{"compound": "non-crystalline In-Ga oxide of metal composition In:Ga = 3:1", "system": "Ga atom (bonded to 4 O; 3.47 Å from the defect) at interstitial H (charge +1; as a hydroxyl; nearest metals In at 2.5 Å, In at 2.7 Å, In at 2.9 Å, In at 3.2 Å and In at 3.3 Å)", "method": "HSE06 on r2SCAN geometries", "remark": "such values missed their lab check; a learned potential made the glass", "quadrupole coupling C_Q of ⁷¹Ga [MHz]": -10.2}
{"compound": "amorphous multicomponent oxide with In, Ga and Zn cations in a mole ratio of 10:1:1", "system": "O atom (bonded to 4 In at 2.10 to 2.26 Å), defect-free, quenched sample 7", "method": "r2SCAN", "remark": "such values missed their lab check; a learned potential made the glass", "quadrupole coupling C_Q of ¹⁷O [MHz]": -2.95, "field-gradient asymmetry η": 0.81}
{"compound": "ditungsten carbide (W2C)", "space_group": "P-31m, #162", "system": "Sn_W, rich limits set by the pure elements or spontaneous vacancies, ignoring other compounds", "method": "PBEsol on r2SCAN geometries", "remark": "not checked against measurements", "solution energy (W-rich, Sn from bulk Sn) [eV]": 3.35, "solution energy (C-rich, Sn from bulk Sn) [eV]": 3.25}
{"compound": "interstitial F in amorphous In-Ga-Zn oxide (In:Ga:Zn = 5:1:3)", "method": "HSE06 (relaxed in HSE06)", "remark": "a learned potential made the glass; not checked against measurements; a lower hop is often missed; one hop doesn't show how mobile it is", "standard deviation over sites of the lowest single-hop barrier (charge -1, F moves to another place) [eV]": 0.36}